Calculated properties

Task: estimate the transition-state theory on optB88-vdW//r2SCAN+rVV10 result for the reaction HfCl4 → HfCl3* + Cl* at a full inhibitor layer of (dimethylamino)dimethyl(3,3,3-trifluoropropyl)silane (bound by SiMe2(C2H4CF3)(NMe2) → SiC6H13NF3* + CH3*; 1.3 per nm²), less one molecule per cell, on clean (110) surface of tungsten (surface cell area 1.48 nm², p = 10 Pa) (remark: not checked against measurements; the product can fall back, so it assumes a further step that takes 1 s; with estimated vibrations).
Answer: log10(r_net / s⁻¹) per site at 150 °C, competing reactions neglected 0.5, log10(r_net / s⁻¹) per site at 250 °C, competing reactions neglected 0.5 and log10(r_net / s⁻¹) per site at 350 °C, competing reactions neglected 0.5

Q: What does transition-state theory on rev-vdW-DF2//r2SCAN+rVV10 give for the reaction [C4H11O3Si]H* + MoCl5 → [C4H11O3Si]MoCl4* + HCl at a full inhibitor layer of butyltrihydroxysilane (bound by Si(nBu)(OH)3 → SiC4H11O3* + ½ H2; 5.2 per nm²) on clean (110) surface of molybdenum (surface cell area 1.54 nm², p = 10 Pa) (remark: not checked against measurements; a product has no bond to the surface, and might desorb; an unconfirmed saddle; each molecule is taken to wait as the bound ion; the adsorbed precursor is ionized, so this holds only at about one per cell; the reference layer relaxed to a lower form; with estimated vibrations)?
A: The log10(r_net / s⁻¹) per site at 250 °C, competing reactions neglected is -5.0, the log10(r_net / s⁻¹) per site at 400 °C, competing reactions neglected is -4.1 and the log10(r_net / s⁻¹) per site at 550 °C, competing reactions neglected is -3.5.

Task: estimate the transition-state theory on optB88-vdW//r2SCAN+rVV10 result for the reaction O-H* + HfCl4 → O-HfCl3* + HCl at a full inhibitor layer of (dimethylamino)dimethyl(octyl)silane (bound by SiMe2(nOct)(NMe2) + H* → SiC10H23* + C2H7N; 2.8 per nm²), less one molecule per cell, on a-SiO2 (4.1 OH/nm²) (surface cell area 1.45 nm², p = 10 Pa) (remark: not checked against measurements; an unconfirmed saddle; one patch of a glass that a learned potential made; the reference layer relaxed to a lower form; the separated products may be too high; the slab has a lower form; with estimated vibrations).
Answer: log10(r_net / s⁻¹) per site at 150 °C, competing reactions neglected 1.7, log10(r_net / s⁻¹) per site at 250 °C, competing reactions neglected 1.3 and log10(r_net / s⁻¹) per site at 350 °C, competing reactions neglected 1.0

Q: What does transition-state theory on optB88-vdW//r2SCAN+rVV10 give for the reaction GaCl3 → GaCl2* + Cl* at a full inhibitor layer of aniline (bound by aniline → C6H6N* + ½ H2; 4.5 per nm²), less one molecule per cell, on pristine (100) surface of TiN (surface cell area 1.78 nm², p = 10 Pa) (remark: not checked against measurements; from a constrained structure, not a true saddle; no saddle was found; with estimated vibrations)?
A: The log10(r_net / s⁻¹) per site at 150 °C, competing reactions neglected is 4.3, the log10(r_net / s⁻¹) per site at 250 °C, competing reactions neglected is 4.2 and the log10(r_net / s⁻¹) per site at 350 °C, competing reactions neglected is 4.2.